First-principles data

C18H24N2O4 in P-1, at 2 GPa
functional: rVV10
calculated band gap: 0.9 eV